| crystal | space group | case | theory | remark | result |
|---|---|---|---|---|---|
| PbNi3S4 | Pmmm | - | PET-OMat-S (machine-learned potential) | - | bulk modulus 67 GPa |
| trigonal Se | P3_121 | +1% [0001] uniaxial strain | PBE+D3(BJ) | - | mean transverse strain -0.559 % |
| rhombohedral Zr3NbC4 | R-3m | - | GGA-PBE | - | volume 12.6 Å³/atom |
| rhombohedral ordered Ga0.2Al0.8As | R3m | - | rVV10 | doubtful: it includes the strain energy of another functional's geometry | formation energy -0.44 eV/atom |
| Sr2RuTaO6 | P4/mmm | - | SevenNet-l3i5 (machine-learned potential) | - | bulk modulus 172 GPa |
| TaWSe4 | - | sheet | r2SCAN+rVV10 | - | density of states within about 0.2 eV of the Fermi level 0.441 states/eV per atom |
| rhombohedral Fe2Co4PbSi | R-3m | +1% (0001) biaxial strain, out-of-plane dimension fixed | GGA-PBEsol | - | density of states within about 0.2 eV of the Fermi level 0.678 states/eV per atom; spin polarisation near the Fermi level -29.23 %; largest spin moment on one atom 2.761 μB |
| monoclinic In2GaAl3N6 | Cm | +0.8% [010] uniaxial strain | GGA-PBEsol | - | hole mass (harmonic mean over directions) 0.489 m_e; energy relative to the unstrained cell 0.549 meV/atom; uniaxial stress, positive in tension 1.888 GPa |